DFT results

Formula	Method	Remark	Result
the reaction C2H2* → 2 CH* on Ru(0001)	harmonic transition-state theory on optB88-vdW//rev-vdW-DF2	the same calculation in rev-vdW-DF2 missed its lab check on barriers	log10 of the forward rate constant in s⁻¹ (200 °C) 5.0; log10 of the forward rate constant in s⁻¹ (300 °C) 6.4; log10 of the forward rate constant in s⁻¹ (400 °C) 7.3; log10 of the backward rate constant in s⁻¹ (300 °C, per site at unit coverages) 2.0; log10 of the reaction probability per collision from the gas (300 °C) 0.0
reaction Mo((CH3)3CN)* → Mo(CH3C(CH2)(CH3)N)* + H* on Mo(111)	harmonic transition-state theory on RPBE//rev-vdW-DF2	-	log10 of the forward rate constant in s⁻¹ (200 °C) 4.5; log10 of the forward rate constant in s⁻¹ (300 °C) 6.0; log10 of the forward rate constant in s⁻¹ (400 °C) 7.0; log10 of the backward rate constant in s⁻¹ (300 °C, per site at unit coverages) 5.4